According to revPBE, a sheet of YCI has a DOS within ~0.2 eV of EF of 0.297 states/eV per atom. At the PBEsol level, CaSe3 (space group Pmm2, orthorhombic) (remark: doubtful) shows a DOS within ~0.2 eV of EF of 0.169 states/eV per atom. At the SCAN level, ScYTi2O6 (space group P3m1, trigonal) (at 6 GPa) shows a DOS within ~0.2 eV of EF of 0.370 states/eV per atom, a spin polarization ratio near the Fermi energy of 99.99 % and a maximum atom-resolved spin moment of 0.945 μB. According to PBEsol, Cu2TaYSi4 (space group P4mm, tetragonal) has a DOS within ~0.2 eV of EF of 0.280 states/eV per atom.